With r2SCAN, we obtain for Cr3GeN (Cmcm) a maximum local spin magnetic moment μ_spin within a sphere of 2.48 μB and a stabilization energy of the best altermagnetic state over the best competing magnetic state of -118 meV per magnetic atom. With r2SCAN, we obtain for In3IrLa (Pnma) a Drude plasma energy ħΩ_p of 3.00 eV, an rms band velocity at the Fermi level of 4.75 ×10⁵ m/s, a product of electrical resistivity ρ and carrier mean free path λ of 27.9 ×10⁻¹⁶ Ω m², a minimum unscreened plasma frequency of 2.12 eV, a maximum plasma energy ħω_p of 4.22 eV and a figure of merit ρλ along the optimal transport axis of 14.4 ×10⁻¹⁶ Ω m².